Calculated properties

When neutral v_{Ni} (next to 12 Ni) in Ni7 Sn1 (Fm-3m) (32-atom supercell, Sn-rich conditions) is calculated with DFT (PBEsol), the formation energy E_f is 1.9 eV.